LiAg2NbSe4 in P-42m by PET-OMat-S (machine-learned potential) -> incompressibility 15 GPa
Ga2Cu2CaSr in P-3m1, trigonal by DFT-PBEsol -> incompressibility 53 GPa
MgBa3N in Pm-3m, cubic by DFT-PBEsol -> incompressibility 28 GPa
SnCuAg in I4mm, tetragonal by DFT (r2SCAN) -> incompressibility 89 GPa
Sc6Mg2C in Fm-3m, cubic by DFT (LDA) -> incompressibility 67 GPa
IrCu8 in I4/mmm by DFT-PBEsol -> incompressibility 187 GPa
La3NOSe2 in C2/m, monoclinic by SevenNet-0 (machine-learned potential) -> incompressibility 40 GPa
Zn2AgY in Fm-3m, cubic by DFT-PBEsol -> incompressibility 87 GPa
MoNbTi6C4 in R3m, rhombohedral by SevenNet-l3i5 (machine-learned potential) -> incompressibility 160 GPa
AuNaTe in P63mc, hexagonal by DFT-PBEsol -> incompressibility 30 GPa
Ag2CuPS4 in I-4 by PET-OMAD-S (machine-learned potential) -> incompressibility 73 GPa
Rh2Nb in Fd-3m, cubic by SG4 -> incompressibility 264 GPa
InNaRb2F6 in I4/m, tetragonal by DFT (r2SCAN) (remark: doubtful) -> incompressibility 44 GPa
Mg2Cd3ZnS6 in C222 by PET-OMAD-S (machine-learned potential) -> incompressibility 61 GPa
Ga6N2P2BiSb in P1, triclinic by PET-OMat-S (machine-learned potential) -> incompressibility 73 GPa
YLaLiC3O9F in P3m1, trigonal by DFT-PBEsol -> incompressibility 103 GPa